First-principles data

According to PBEsol at r2SCAN's lattice, the O(As)–Mg(Ga) center in zincblende gallium arsenide (Cs-symmetric defect, net charge 0) has an O–Ga separation averaged over 2 neighbours of the defect's oxygen atom (64-site supercell, single-k-point sampling) of 1.962 Å and a Mg–O bond length at the defect (64-site supercell, single k-point) of 2.006 Å.